formula; symmetry; functional; shear modulus G [GPa]; Young modulus [GPa]
LiCuZnAl₂Se₂S₃; C222₁, #20; r2SCAN; 29; 76
CsSc3S5; P21/m; r2SCAN+rVV10; 31; 76
Hf₂Si₂SbTe; P4/nmm, #129; r2SCAN+rVV10; 57; 134
YCu31O48; R3; r2SCAN+U; 88; 228
trirutile Ta₂VO₆; -; r2SCAN+U; 93; 243
CsSc₂Zr₁₄Ga₄Si₁₀Sb₂; Cmmm, #65; r2SCAN; 62; 155
K₄LaBi₃S₈; R3̄m, #166; r2SCAN+rVV10; 28; 70
LaAc₂V₂N₆; I4/mmm, #139; r2SCAN; 78; 200
Lu₃Al₃V₂O₁₂; Ia3̄d, #230; r2SCAN; 91; 235
In₂Nb₃HS₆; P3̄c1, #165; r2SCAN+rVV10; 22; 54
Ni₃BeSi₂; P2₁2₁2₁, #19; r2SCAN; 102; 263
Lu₂ZrN₃; P6₃/mmc, #194; r2SCAN; 151; 365
Co₂Pt₉; I4/mmm, #139; r2SCAN; 78; 213
Cu2O3; Fdd2; r2SCAN; 56; 144
CsBa8O8; Cmmm; r2SCAN+rVV10; 16; 39
TlIn₂Ga₂O₆(AsO₄); R3̄, #148; r2SCAN+rVV10; 60; 160
RhZr2Te6; C2/m; r2SCAN; 9; 24
Cu₄Ga₃AlTe₈; C2, #5; r2SCAN+rVV10; 28; 72
GaSiSe; P6₃mc, #186; r2SCAN+D4; 24; 59
Ca₈Sn; I4/mmm, #139; r2SCAN; 13; 32
RbNi₃In₄; R3̄m, #166; r2SCAN+rVV10; 25; 61
Ba₂Th₃As₃S₂; I4/mmm, #139; r2SCAN+rVV10; 40; 102
Co₂₈Ni; I4̄3m, #217; r2SCAN; 70; 189
LaMoSbO₆; P2₁/c, #14; r2SCAN; 27; 66
SrHf(AsO₄)₂; C2/m, #12; r2SCAN; 38; 94
Sn₈TeS₇; R3, #146; r2SCAN+rVV10; 10; 28
KTiW2Si6N12; P-62m; r2SCAN; 60; 153
Na2MoO4; Fd-3m; r2SCAN+rVV10; 36; 90
Ni₃GaTe₂; P6₃/mmc, #194; r2SCAN; 23; 58
LaScGe; P-62m; r2SCAN; 40; 100
Ca₃In₂Si₃O₁₂; Ia3̄d, #230; r2SCAN; 71; 183
SrY4Si3O13; P-6; r2SCAN; 62; 162